Calculated properties

r²SCAN predicts that CaLaNi<sub>4</sub>Si<sub>2</sub> (space group P-6m2) has a shear modulus of 42.6 GPa, a Young's modulus of 112 GPa, a Poisson ratio of 0.31, a density of 5.71 g/cm³, a hydrostatic bulk modulus of 95.1 GPa and a universal anisotropy index of 1.9.
HSE06 predicts that CsBePO<sub>4</sub> (space group Pnma) has a calculated least direct gap of 7.12 eV and a calculated band gap with spin-orbit coupling of 7.13 eV.